First-principles data

[r²SCAN+rVV10] yttrium bismuth arsenide Y2BiAs (R-3m, no. 166): reflectance dip wavelength = 560 nm, minimum reflectance of the dip = 34 %
[DFT (r2SCAN)] barium magnesium indium germanide Ba2Mg4InGe3 (P-4m2, no. 115): reflectance dip wavelength = 650 nm, minimum reflectance of the dip = 38 %